{"compound": "isolated Si⁰–I⁰ atom pair", "system": "lowest-energy state found, classical scattering from the repulsive branch, as a function of c.m. collision energy", "method": "scalar-relativistic CCSD(T)", "remark": "not checked against measurements", "diffusion cross-section Q⁽¹⁾ at E = 100 eV [Å²]": 4.40, "diffusion cross-section Q⁽¹⁾ at E = 300 eV [Å²]": 2.53, "diffusion cross-section Q⁽¹⁾ at E = 1000 eV [Å²]": 1.28}
{"compound": "an isolated pair of neutral O and Mo atoms", "system": "lowest electronic state found, classical scattering by the repulsive part of the potential, by centre-of-mass energy", "method": "scalar-relativistic MP2", "remark": "not checked against measurements", "diffusion cross-section Q⁽¹⁾ at E = 100 eV [Å²]": 2.49, "diffusion cross-section Q⁽¹⁾ at E = 300 eV [Å²]": 1.56, "diffusion cross-section Q⁽¹⁾ at E = 1000 eV [Å²]": 0.796}